Within DFT-r2SCAN, C14 Os2Sc is found to have a smallest principal plasma frequency of 3.12 eV, a largest principal plasma frequency of 5.45 eV, a root-mean-square Fermi speed ⟨v_F²⟩^(1/2) of 3.48 10⁵ m/s, a ρ × λ of 11.0 10⁻¹⁶ Ω m², a resistivity times electron mean free path along the axis where the product is smallest of 6.2 10⁻¹⁶ Ω m² and a ρλ along the worst axis of 17.7 10⁻¹⁶ Ω m².